beta-Si3N4, H_i-C_Si associate, charge -1, Cs symmetry, local vibrational mode: the 3rd highest of 4 found about its light atoms, a bend or wag of H across its bond to C / RPBE at r2SCAN's lattice (remark: the defect has a further local mode, which wasn't calculated) / ω_harm: 1371 cm-1
Cl substituting for one Co atom at a depth of 3.8 Å in Si-terminated CoSi2(111) / RPBE on rescaled rev-vdW-DF2 geometries (remark: the same calculation in rev-vdW-DF2 missed its lab check on pure metals; the thin clean slab is slightly more stable with its upper planes slid) / substitution energy with Cl referenced to HCl(g) − ½ H2(g) and Co to ferromagnetic bulk Co: 4.21 eV